DFT results

Within PBE, Mg2SSe [Ima2] is found to have an energy relative to the P-4m2 ordering of 1.147 meV per atom.
LuAP [I4/mcm] was studied in HSE06@PBE, where its calculated electronic band gap equals 5.89 eV.